According to PBEsol ΔSCF on r²SCAN+rVV10 geometries, a Ge atom (in ClGe; bonded to Cl, and to 2 Ru of the surface) of reacted GeCl4 (split into ClGe (on Ru) and 3 × Cl (on Al and Ru)) on clean RuAl(110) surface (at a coverage of 1.00/nm²) (remark: its lab check passed, but had no case like this; a 3p hole stands in for the 3d one; other products may be lower) has a Ge 3d5/2 binding energy (referenced to the Fermi level, calibrated to one measured line) of 29.38 eV.

According to HSE06, a vacancy of Ga next to interstitial H in CuAu-I ordered InGaAs2 (P-4m2) (an ordered alloy, in its lowest form at each charge) (remark: not checked against measurements) has a lowest principal value of the force dipole tensor at defect charge q = 0 (positive when it dilates the crystal) of -3.3 eV, a second-largest principal component of the elastic dipole tensor for charge state 0 (positive if the defect expands the lattice) of -0.7 eV and a highest principal component of the elastic dipole tensor, P_max (charge state 0, positive for expansion of the host) of 2.7 eV.